Calculated properties

With r²SCAN shifted to the HSE06 gap with spin–orbit coupling, we obtain for PbBiO2I (I4mm) a calculated excess of the optical onset over the energy gap of 0.15 eV, a direct absorption edge (α = 10 μm⁻¹) of 2.78 eV, an α_dir(589 nm) of 0.00 per μm and an ideal solar cell efficiency for a 0.5 μm thick absorber with direct absorption only of 16.7 %.